* clean Si(111)-2×2 with adatoms, reaction Ga(CH3)3(g) → Ga(CH3)2* + CH3* (dissociative adsorption; Ga(CH3)2 goes to the Si rest atom and CH3 to the Si adatom) at an adatom and the nearest rest atom (bare Si and bare Si), periodic cell with a 1.54 nm² cross section: r2SCAN+rVV10 length of the new Ga-Si bond in the product 2.41 Å, length of the new C-Si bond in the product 1.88 Å